Computed values

crystal, functional, remark, "reaction energy E_rxn, non-interacting separate adsorbates [eV]"
dissociation of adsorbed HCN into adsorbed CH and N on Ru(0001), rev-vdW-DF2, not checked against measurements, -1.10
dissociation of adsorbed BHI into adsorbed BH and I on Mo(110), RPBE//rev-vdW-DF2, not checked against measurements, -0.92